Computed values

SrScSb (space group P4/nmm, no. 129) by r²SCAN+rVV10 -> D(EF) with spin-orbit interaction 0.62 per eV per atom
Sc12Cu6In (space group Im-3, no. 204) by DFT (r2SCAN) -> E_form -0.2 eV per atom
C9H12N6O5 (space group P-1) by r²SCAN + spin-orbit coupling -> VB spin splitting 0.00 meV, VB spin-splitting coefficient α 0.00 eV Å, conduction-electron spin splitting 0.00 meV, spin-splitting parameter α of the conduction band 0.00 eV Å
HoAuSn (space group P63mc) by DFT (r2SCAN) -> D(EF) with spin-orbit interaction 0.12 per eV per atom
V4GaAl (space group P4/mmm) by DFT (r2SCAN) -> absorptive part of the interband relative permittivity at 3 eV 23, absorptive part of the interband relative permittivity at 5 eV 8.6
ScRh5In4 (space group P4/mmm, no. 123) by DFT (r2SCAN) -> absorption cross section per unit volume of a small sphere in water from 400 to 700 nm 18 μm²/μm³, absorption cross section per unit volume of a small sphere in water from 700 to 1350 nm 6.6 μm²/μm³
alpha-PbO2-type MnF2 by r²SCAN + spin-orbit coupling -> magnetocrystalline anisotropy constant 0.17 MJ/m³, E_MAE 0.041 meV per magnetic atom
CrIr (space group Cmmm, no. 65) by DFT (r2SCAN) -> ħω_p 3.57 eV, rms Fermi velocity ⟨v_F²⟩^(1/2) 3.40 ×10⁵ m/s, ρ0 × λ 15.5 ×10⁻¹⁶ Ω m², minimum plasma energy ħω_p 2.58 eV, maximum Drude plasma frequency 4.26 eV, ρλ product along the best axis 10.9 ×10⁻¹⁶ Ω m²
Pt12AlSn3 (space group P4/mmm, no. 123) by DFT (r2SCAN) -> absorptive part of the interband relative permittivity at 3 eV 17, absorptive part of the interband relative permittivity at 5 eV 8.0
CsNS2O4F2 (space group P21/c) by hybrid DFT (HSE06) -> calculated min. direct gap 7.68 eV, calculated Eg^SOC 7.65 eV
Sc7Rh2Se2 (space group Imm2, no. 44) by DFT (r2SCAN) -> modulus of rigidity 40.6 GPa, Young's modulus E 106 GPa, Poisson coefficient 0.30, volumetric mass density 5.06 g/cc, bulk modulus 88.4 GPa, AU 0.24
La3Ag2Au4 (space group C2/m, no. 12) by DFT (r2SCAN) -> La 5d orbital occupancy per atom 2.2, band center ε_5d − EF of occupied La states -2.52 eV, La 4f orbital occupancy per atom 0.2, band center ε_4f − EF of occupied La states -2.15 eV, Ag 4d orbital occupancy per atom 9.8, band center ε_4d − EF of occupied Ag states -5.03 eV